Simulation summary

monoclinic InAl$_{2}$NP$_{2}$ (Pm) by DFT-PBEsol => mixing energy relative to In$_{3}$NP$_{2}$ and Al$_{3}$NP$_{2}$ in the Pm structure 24.44 meV atom⁻¹